Simulation summary

According to r²SCAN, MgScAlO4 in R3m, No. 160 has an elastic constant (C11) of 291 GPa, an elastic constant (C12) of 135 GPa, an elastic constant (C13) of 122 GPa, an elastic constant (C33) of 283 GPa, an elastic constant (C44) of 83.2 GPa and an elastic constant (C14) of -8.8 GPa.
At the r²SCAN and HSE06 level, Ba2MnSe2F2 in P-4m2, No. 115 shows a highest polar longitudinal frequency of 355 cm-1.
According to r²SCAN, hafnium titanate in P2_12_12, No. 18 has a nearest neighbours (Ti–O) of 1.89 Å and a nearest neighbours (Hf–O) of 2.01 Å.
According to r²SCAN + SOC, free holes in silver(I) fluorosulfate in P2_1, No. 4 (remark: The holes are so heavy that they may hop rather than move in bands, which the calculation assumes) has a Seebeck coefficient at 900 K (doping 1e+18 per cm³) of 788 μV/K, a Seebeck coefficient at 900 K (doping 1e+19 per cm³) of 590 μV/K, a Seebeck coefficient at 900 K (doping 1e+20 per cm³) of 391 μV/K and a Seebeck coefficient at 900 K (doping 1e+21 per cm³) of 189 μV/K.